Computed values

Task: estimate the rev-vdW-DF2 with spin-orbit coupling result for a 6-layer stack of BN in Ab Ca Ab Ca Ab Bc stacking (sites lettered from the bottom, anions in capitals) (remark: not checked against measurements).
Answer: K-point valence band edge referenced to the upper vacuum level -5.805 eV, fraction of the VBM probability density in layer 1 from the bottom 0.00 %, fraction of the VBM probability density in layer 2 from the bottom 55 %, fraction of the VBM probability density in layer 3 from the bottom 0.00 %, fraction of the VBM probability density in layer 4 from the bottom 44 % and fraction of the VBM probability density in layer 5 from the bottom 0.00 %

Task: estimate the rev-vdW-DF2 result for a bilayer of α-In2Se3-type Al2Te3 (fourfold side up) on α-In2Se3-type Al2Te3 (fourfold side down) in AbBcA CaBbC stacking (sites lettered from the bottom, anions in capitals) (remark: not checked against measurements).
Answer: valence band edge E_v relative to the vacuum above the top surface -4.407 eV and conduction band edge E_c relative to the vacuum level on the upper side -3.727 eV